TlSe-type GaInTe$_{2}$, Rh$_{\mathrm{In}}$, on 1 of 8 sublattice sites / HSE (remark: doubtful: the cell isn't fully relaxed) / computed widest DOS gap near the Fermi level E$_{F}$ 0.578 eV / computed ε(lowest unoccupied) − ε(highest occupied) 0.578 eV / net spin magnetisation per cell 2 μ_B / largest on-site spin moment 1.801 μ_B
PtSrBaSi(11$\bar{2}$0) surface in R3m, #160, 8.5 Å thick film / HSE (remark: doubtful: it includes the strain energy of another functional's geometry) / γ$_{surf}$ 0.60 J m-2
PdZrTe$_{4}$ in P$\bar{3}$m1, #164, neutral Vac$_{\mathrm{Pd}}$, relative to the pure elements, supercell of 24 atoms / rev-vdW-DF2 / ΔE$_{f}$ 2.23 eV
InScYN$_{3}$ in P4/nmm, #129, neutral Vac$_{\mathrm{Y}}$, relative to the pure elements, supercell of 48 atoms / HSE (remark: doubtful: it includes the strain energy of another functional's geometry) / ΔE$_{f}$ 10.87 eV
zincblende BeSe / HSE / computed widest DOS gap near the Fermi level E$_{F}$ 3.490 eV / computed ε(lowest unoccupied) − ε(highest occupied) 3.490 eV [lab value: band gap 4.0 eV]
TiTa$_{3}$C$_{3}$Si in Cm, #8, neutral Vac$_{\mathrm{C}}$ (next to 3 Ta and 2 Ti), 24-atom supercell / HISS / N(E) within ~0.4 eV of E$_{F}$ 0.268 states/eV per atom
WTiO$_{4}$ in C2/m, #12 / PET-OMAD-S+D3(BJ) (machine-learned potential) / maximum phonon frequency at Γ (simulation cell) 803.0 cm⁻¹
Zn$_{3}$CdS$_{3}$Se in Pma2, #28, Cu$_{\mathrm{Cd}}$, on 1 of 4 sublattice sites / r²SCAN / computed widest DOS gap near the Fermi level E$_{F}$ 1.893 eV / computed ε(lowest unoccupied) − ε(highest occupied) 0.000 eV
VCsSe$_{2}$(001) surface in C2/c, #15, 5.3 Å thick film / r²SCAN+rVV10 / conduction band minimum below the vacuum level 3.59 eV
AlGaSb$_{2}$ in I$\bar{4}$2d, #122 / GGA-PBEsol / lowest ω$_{opt}$(Γ) (< 0 if imaginary) 55.50 cm⁻¹
Y$_{3}$PBi$_{2}$(10$\bar{1}$0) surface in P$\bar{3}$m1, #164, 7.3 Å thick film / PET-OMAD-S (machine-learned potential) / γ$_{surf}$ 1.14 J m-2
rhombohedral Sb2Te3 in R-3m, Lu substituting for Sb, 1 in 14 / PET-OMat-S+D3(BJ) (machine-learned potential) / energy of substitution -2.91 eV